Computed values

rev-vdW-DF2//r2SCAN+rVV10 predicts that MoCl5 adsorbed on a full inhibitor layer of bis(dimethylamino)dimethylsilane (bound by SiMe2(NMe2)2 + H* → SiC4H12N* + C2H7N; 2.1 per nm²), less one molecule per cell, on amorphous SiO2 with 4.1 OH per nm² (1.45 nm² cell) (remark: not checked against measurements; a better pose may have been missed; one patch of a glass that a learned potential made; the reference layer relaxed to a lower form; the slab has a lower form) has an adsorption energy of the intact molecule, negative when bound of -0.68 eV.
HSE06-D3(BJ)//r2SCAN+rVV10 gives butanal adsorbed on amorphous HfO2 with 6.7 OH/nm² (1.19 nm² supercell) (remark: not checked against measurements; one patch of a glass that a learned potential made) an adsorption energy of the intact molecule, negative when bound of -1.23 eV.